{"formula": "B at the coincidence heterointerface of Ir(111) on Si-terminated 3C-SiC(111)", "case": "lowest-energy site, one solute atom per 0.77 nm², 4:3 surface unit cell match, twist angle 30°, SiC strain 1.9% and 1.9%", "xc": "r²SCAN", "remark": "an idealized interface, with no sites tried inside the SiC", "shortest B-C distance from the solute [angstrom]": 1.58, "shortest B-Ir distance from the solute [angstrom]": 2.09, "shortest B-Si distance from the solute [angstrom]": 2.16, "Bader charge on the B solute atom [e]": 0.71, "Voronoi atomic volume of segregated B [Å³]": 8.6}